Simulation summary

[HSE] (11-20) Al₂Mo₄WTa surface (R-3m, #166), 8.9 Å thick film: WF = 4.65 eV
[GGA-PBEsol] γ-Mg₂SiO₄, Mo at the Mg position, 1 out of 16: substitutional energy = 5.16 eV
[HSE] Hf4CuZn3 (P4/mmm), neutral Hf vacancy (14-fold site), 32-atom cell, from the pure elements (remark: doubtful: it includes the strain energy of another functional's geometry): formation energy E_f = 1.87 eV
[r²SCAN] Ti5Pt5Ge3Si2 (Cm), Ga substituting for Si (site 2 of 2), 1 in 6: lattice parameter along the a axis = 7.252 Å, cell length b = 4.190 Å, c lattice constant = 17.27 Å, mean distance between the dopant and its 4 nearest neighbours = 2.609 Å, relative change in volume per atom = 0.397 %
[rev-vdW-DF2] Ta₂SnTe₆ (P-1, #2): electronic DOS in a window of about ±0.4 eV centered on the Fermi energy = 0.532 states/eV per atom
[HSEsol] MoWSeTe₃ (P-6m2, #187): calculated widest band gap in the vicinity of the Fermi level = 0.815 eV, calculated electronic gap between occupied and empty levels = 0.815 eV
[r²SCAN] CrMo₈W₂ (C2/m, #12): electronic DOS in a window of about ±0.4 eV centered on the Fermi energy = 0.592 states/eV per atom
[TM] La2Rh3GaSi4 (P-4m2), neutral Si vacancy (site 1 of 3), 30-atom cell: electronic DOS in a window of about ±0.4 eV centered on the Fermi energy = 0.559 states/eV per atom